Calculated properties

HSE06//r²SCAN+rVV10 predicts that MgO(111) (fluorinated, initial bridging F: 13.1 nm⁻², O replaced: 2.2 nm⁻², 2 F added per O removed) (lateral cell area of 0.92 nm²) (remark: a rebuilt layer, which a real surface needn't reach) has a highest occupied state of the slab's upper half relative to the vacuum level of -7.29 eV and a LUMO energy of the top half of the slab with respect to the vacuum level of -1.59 eV. r²SCAN+rVV10 gives F-substituted α-MoO₃(010) (initially bare, 0.8 O replaced per nm², 2 F per replaced O) (lateral cell area of 1.29 nm²) (remark: the slab may be too thin) a highest occupied state of the slab's upper half relative to the vacuum level of -9.03 eV and a LUMO energy of the top half of the slab with respect to the vacuum level of -6.51 eV. r²SCAN+rVV10 gives a hydroxylated β-Ga₂O₃(010) slab with initial terminal and bridging OH densities of 5.8 and 5.8 nm⁻², respectively, and Cl in place of 8.7 OH per nm² (lateral cell area of 1.37 nm²) (remark: a rebuilt layer, which a real surface needn't reach) a highest occupied state of the slab's upper half relative to the vacuum level of -8.20 eV and a LUMO energy of the top half of the slab with respect to the vacuum level of -5.05 eV. HSE06//r²SCAN+rVV10 predicts that hydroxylated bixbyite In₂O₃(111) with a bridging OH coverage of 3.4 per nm², in which 1.1 OH per nm² have been replaced by F (lateral cell area of 1.78 nm²) has a highest occupied state of the slab's upper half relative to the vacuum level of -6.94 eV and a LUMO energy of the top half of the slab with respect to the vacuum level of -4.21 eV. HSE06//r²SCAN+rVV10 predicts that Cl-exchanged OH,H-co-terminated Si(100)-(2×1) (one OH and one H per dimer, every OH on the same side of the row) with 2.5 OH per nm² converted to Cl (lateral cell area of 1.18 nm²) (remark: r2SCAN+rVV10 missed its lab check on level shifts) has a highest occupied state of the slab's upper half relative to the vacuum level of -5.96 eV and a LUMO energy of the top half of the slab with respect to the vacuum level of -4.16 eV. HSE06//r²SCAN+rVV10 gives (10-10)-oriented wurtzite ZnO with 3.0 HBr/nm² adsorbed on a previously adsorbate-free surface (lateral cell area of 1.34 nm²) a highest occupied state of the slab's upper half relative to the vacuum level of -7.54 eV and a LUMO energy of the top half of the slab with respect to the vacuum level of -4.60 eV. r²SCAN+rVV10 predicts that hydroxylated bixbyite Y2O3(111), with 3.1 bridging OH per nm² (1.94 nm² cell) has a highest occupied state of the slab's upper half relative to the vacuum level of -5.11 eV and a LUMO energy of the top half of the slab with respect to the vacuum level of -1.26 eV. r²SCAN+rVV10 predicts that restructured a-SiO₂ with OH groups after adsorption of 5.5 HCl molecules per nm² (lateral cell area of 1.45 nm²) (remark: a rebuilt layer, which a real surface needn't reach; one patch of a glass that a learned potential made) has a highest occupied state of the slab's upper half relative to the vacuum level of -7.83 eV and a LUMO energy of the top half of the slab with respect to the vacuum level of -2.56 eV. HSE06//r²SCAN+rVV10 gives fluorinated TiO₂(110) (rutile, rearranged, with terminal F and μ-F) + 5.2 adsorbed HF per nm² (lateral cell area of 1.15 nm²) (remark: a rebuilt layer, which a real surface needn't reach; sensitive to the slab's thickness) a highest occupied state of the slab's upper half relative to the vacuum level of -9.80 eV and a LUMO energy of the top half of the slab with respect to the vacuum level of -5.60 eV. r²SCAN+rVV10 gives a rearranged form of bare β-Si3N4(0001), after replacing 2 N by 3 O at 4.0 places per nm² (1.50 nm² cell) (remark: a rebuilt layer, which a real surface needn't reach) a highest occupied state of the slab's upper half relative to the vacuum level of -6.92 eV and a LUMO energy of the top half of the slab with respect to the vacuum level of -2.24 eV. HSE06//r²SCAN+rVV10 gives reconstructed hydroxylated hexagonal La₂O₃(0001) with OH groups after adsorption of 0.8 HCl/nm² (lateral cell area of 1.20 nm²) a highest occupied state of the slab's upper half relative to the vacuum level of -6.30 eV and a LUMO energy of the top half of the slab with respect to the vacuum level of -1.25 eV. HSE06//r²SCAN+rVV10 predicts that α-Al₂O₃(0001) following HCl adsorption on the bare surface to θ = 5.1 nm⁻² (lateral cell area of 1.37 nm²) has a highest occupied state of the slab's upper half relative to the vacuum level of -9.39 eV and a LUMO energy of the top half of the slab with respect to the vacuum level of -2.40 eV. r²SCAN+rVV10 predicts that initially bare AlN(10-10), after replacing 4.3 N per nm² by 3 Cl each (0.93 nm² cell) (remark: a rebuilt layer, which a real surface needn't reach) has a highest occupied state of the slab's upper half relative to the vacuum level of -7.34 eV and a LUMO energy of the top half of the slab with respect to the vacuum level of -3.22 eV. r²SCAN+rVV10 gives hydroxylated rutile SnO2(110), with 4.7 terminal OH and 4.7 bridging OH per nm², after replacing 4.7 OH per nm² by Cl (1.29 nm² cell) (remark: sensitive to the slab's thickness) a highest occupied state of the slab's upper half relative to the vacuum level of -7.04 eV and a LUMO energy of the top half of the slab with respect to the vacuum level of -6.01 eV. r²SCAN+rVV10 gives 4H-SiC(0001), with one H on each top Si atom, after adsorbing 6.1 HF per nm² (lateral cell area of 0.98 nm²) (remark: a rebuilt layer, which a real surface needn't reach; on the hexagonally stacked one of this polytype's two terraces; this method missed its lab check on level shifts) a highest occupied state of the slab's upper half relative to the vacuum level of -7.26 eV and a LUMO energy of the top half of the slab with respect to the vacuum level of -4.04 eV. r²SCAN+rVV10 predicts that initially bare Ge(100), with buckled dimers (p(2×2)), after adsorbing 3.1 N per nm² (1.28 nm² cell) (remark: a rebuilt layer, which a real surface needn't reach; this method missed its lab check on level shifts) has a highest occupied state of the slab's upper half relative to the vacuum level of -4.89 eV and a LUMO energy of the top half of the slab with respect to the vacuum level of -4.30 eV. r²SCAN+rVV10 predicts that hydroxylated m-HfO₂ (001) surface, bridging OH density 7.6 nm⁻², following replacement of 1.9 OH nm⁻² by Br (lateral cell area of 1.05 nm²) has a highest occupied state of the slab's upper half relative to the vacuum level of -6.83 eV and a LUMO energy of the top half of the slab with respect to the vacuum level of -2.80 eV. HSE06//r²SCAN+rVV10 gives initially bare Si0.5Ge0.5(100), with buckled dimers (p(2×2)), after adsorbing 13.1 F per nm² (lateral cell area of 1.23 nm²) (remark: a rebuilt layer, which a real surface needn't reach; one random arrangement of the alloy; r2SCAN+rVV10 missed its lab check on level shifts) a highest occupied state of the slab's upper half relative to the vacuum level of -6.71 eV and a LUMO energy of the top half of the slab with respect to the vacuum level of -5.44 eV. HSE06//r²SCAN+rVV10 predicts that fluorinated monoclinic ZrO₂(001) carrying 7.5 μ-F per nm², after 0.9 HF per nm² have adsorbed (lateral cell area of 1.07 nm²) has a highest occupied state of the slab's upper half relative to the vacuum level of -9.06 eV and a LUMO energy of the top half of the slab with respect to the vacuum level of -3.44 eV. r²SCAN+rVV10 gives H/InP(110) with 2.7 H atoms nm⁻² adsorbed on the originally clean surface (lateral cell area of 1.47 nm²) (remark: this method missed its lab check on level shifts) a highest occupied state of the slab's upper half relative to the vacuum level of -5.35 eV and a LUMO energy of the top half of the slab with respect to the vacuum level of -3.84 eV. HSE06//r²SCAN+rVV10 gives GaN(0001), with OH on three in four of the top Ga atoms and H2O on the rest, after replacing 2.9 OH per nm² by Cl (1.05 nm² cell) (remark: the polar slab has an unscreened field; the starting surface has a lower form) a highest occupied state of the slab's upper half relative to the vacuum level of -7.55 eV and a LUMO energy of the top half of the slab with respect to the vacuum level of -3.32 eV.